Calculated properties

rev-vdW-DF2 predicts that the band of the antisymmetric Si-O stretch of O bonded to two Si (one mode per cell) at the reacting site after the step O-H* + SiPh(OMe)3 → O-SiPh(OMe)2* + MeOH on amorphous SiO2 with 4.1 OH per nm² (1.5 nm² cell) (remark: one small patch, and a learned potential made the glass; the product may have lower forms) has a mean bond distance of the stretching bonds of 1.656 Å.

rev-vdW-DF2 gives the band of the symmetric Si-H stretch of SiH3 bonded to Si (one mode per cell) at the reacting site after the step SiH3Cl(g) → SiH3* + Cl* (at two bonded surface atoms (bare Si and bare Si)) on otherwise H-covered Si(110) (1.3 nm² cell) (remark: the product may have lower forms) a mean bond distance of the stretching bonds of 1.497 Å.